Computed values

cubic perovskite lead metastannate (Pm-3m); LAK; shear modulus (VRH average) 92.13 GPa; Young's modulus (Voigt–Reuss–Hill average) 234.1 GPa; elastic stiffness coefficient c<sub>11</sub> 294.4 GPa; elastic stiffness coefficient c<sub>12</sub> 107.7 GPa; elastic stiffness coefficient c<sub>44</sub> 91.32 GPa
CoIn<sub>3</sub> (P6<sub>3</sub>/mmc); DFT (LDA) (remark: doubtful); DOS near E<sub>F</sub> (about ±0.2 eV) 0.793 states/eV per atom
Al<sub>7</sub>P<sub>2</sub>As<sub>5</sub> (R3m); DFT-PBE; formation energy -0.5 eV per atom
FeB-type titanium monosilicide (Pnma), +3.6% biaxial (001) strain at constant perpendicular cell length; DFT-r2SCAN; elastic strain energy 39.28 meV atom⁻¹; avg. in-plane stress (+ = tension) 11.20 GPa